First-principles data

AlBN2 (P-4m2, no. 115), neutral B vacancy (V_B), 32-atom cell | DFT (r2SCAN) (remark: doubtful: the cell, or its vacuum, may be too small for this result) | M_tot per cell 0.999 μ_B | maximum local spin moment 0.355 μ_B
FeGa (R-3m, no. 166), Ru on the Fe site (Ru_Fe) (site 1 of 3), 1 in 13 | DFT (r2SCAN) (remark: doubtful) | M_tot per cell 30.59 μ_B
lanthanum(III) selenide (P21/m, no. 11), As on the Se site (As_Se) (4-fold site), 1 in 24 | DFT-PBEsol | M_tot per cell 1 μ_B | maximum local spin moment 0.333 μ_B
MnB2TiO6 (R-3, no. 148), neutral Ti antisite on the Mn site (Ti_Mn), 40-atom cell | SCAN+rVV10 | M_tot per cell 17 μ_B | maximum local spin moment 4.519 μ_B
orthorhombic copper germanate (Pmma, no. 51), Au on the Ge site (Au_Ge), 1 in 6 | DFT (r2SCAN) (remark: not the ground state; doubtful: the cells may be in different spin or electronic states, so their differences needn't come from the stated change) | M_tot per cell 3 μ_B
hafnium oxide (P42/nmc, no. 137), Fe on the Hf site (Fe_Hf), 12.5% Fe | DFT-PBEsol | M_tot per cell 4 μ_B | maximum local spin moment 3.061 μ_B
monocalcium aluminate (P21/m, no. 11), Ce on the Ca site (Ce_Ca), 1 in 4 | DD-PBE0 | M_tot per cell 2 μ_B | maximum local spin moment 1.277 μ_B
monoclinic gallium(III) sulfide, As on the S site (As_S) (site 1 of 3), 1 in 24 | optB88-vdW | M_tot per cell 1 μ_B | maximum local spin moment 0.583 μ_B
Ca3Ir2Ge4 (C2/m), Fe substituting for Ir, 1 in 8 | HSE12 (remark: doubtful) | M_tot per cell 2.542 μ_B | maximum local spin moment 2.763 μ_B
FrIBrCl (R3m, no. 160), Te on the I site (Te_I), 1 in 8 | DFT (r2SCAN) | M_tot per cell 1 μ_B | maximum local spin moment 0.402 μ_B
Mn2CoO6, Fe on the Mn site (Fe_Mn) in a sheet, 1 in 8 | r2SCAN+rVV10 | M_tot per cell 27 μ_B | maximum local spin moment 2.671 μ_B
zinc metasilicate ilmenite, Ta on the Zn site (Ta_Zn), 1 in 8 | AM05 | M_tot per cell 2.928 μ_B | maximum local spin moment 1.601 μ_B